{"formula": "TiSe (titanium(II) selenide)", "sg": "P6̄m2", "xc": "DFT (r2SCAN)", "resistivity times mean free path along worst axis [×10⁻¹⁶ Ω m²]": 99.5}
{"formula": "Sr7Sn3N2", "sg": "Cmmm", "xc": "DFT (r2SCAN)", "resistivity times mean free path along worst axis [×10⁻¹⁶ Ω m²]": 520}